First-principles data

formula	symmetry	theory	resistivity at 300 K [μΩ cm]
CaPtP	P63/mmc	DFT (r2SCAN)	27